DFT results

With r²SCAN+rVV10, we obtain for tetragonal CuInS2(101) with an orthorhombic BaCO3(001) overlayer a work per unit area to separate the interface into two free surfaces of 0.467 J/m^2, a minimum interfacial distance of 2.13 Å and an interface dipole Δ of -1.74 eV.

With r²SCAN+rVV10, we obtain for Mo(110) on Na2O(111) (antifluorite type) (remark: this method failed a lab check: a work of adhesion's change between two substrates) a reversible work per unit area to separate the interface into two free surfaces of 0.580 J/m^2, an adhesion energy W_ad (capped at twice the metal's surface energy) of 0.579 J/m^2 and a contact angle θ of 146 degrees.

With r²SCAN+rVV10, we obtain for monoclinic Nb2O5(100) with a hexagonal Tc(0001) overlayer (remark: this method failed a lab check: work of separation) a work per unit area to separate the interface into two free surfaces of 2.04 J/m^2.

Calculations on monoclinic Li3TaO4(001) with a face-centered cubic Pt(100) overlayer with r²SCAN+rVV10 (remark: this method failed a lab check: work of separation) yield a work per unit area to separate the interface into two free surfaces of 1.19 J/m^2.

With r²SCAN+rVV10, we obtain for Fd-3m Ge(100) on Aem2 Bi2TeO5(100) a work per unit area to separate the interface into two free surfaces of 0.761 J/m^2, a minimum interfacial distance of 1.92 Å and an interface dipole Δ of 1.38 eV.

Calculations on NiAl(110) on MoC(10−10) (tungsten carbide type) with r²SCAN+rVV10 yield a reversible work per unit area to separate the interface into two free surfaces of 3.98 J/m^2, an adhesion energy W_ad (capped at twice the metal's surface energy) of 3.98 J/m^2, a contact angle θ of 6.70 degrees and an equilibrium interfacial distance d_0 of 1.58 Å.

With r²SCAN+rVV10, we obtain for tetragonal Mo2N(100) with a hexagonal Mg(0001) overlayer, fit 3 a work per unit area to separate the interface into two free surfaces of 2.44 J/m^2, a minimum interfacial distance of 2.19 Å and a Φ(Mg) − Φ(Mo2N) of -0.195 eV.

With r²SCAN+rVV10, we obtain for 2L-VCl2 an energy per unit area required to separate the layers of 0.204 J/m^2, a shear stiffness of 12.8 GPa/nm and a z_min(upper-layer nuclei) − z_max(lower-layer nuclei) of 3.03 Å.